DFT results

Formula; Space group; System; Theory; Result
CaHSBr; P63mc; -; r²SCAN+D4; "computed largest gap near E_F 4.593 eV; computed gap between the highest occupied and lowest unoccupied levels 4.593 eV"
Ti5Te4; I4/m; Mn_Ti defect (12-fold site), doped with 20% manganese; PBEsol+SOC; "density of states within about 0.4 eV of the Fermi energy 0.759 states/eV per atom; total magnetic moment per cell 1.608 μB; maximum site-projected spin moment 2.045 μB; largest absolute orbital contribution to an atom's magnetic moment 0.019 μB"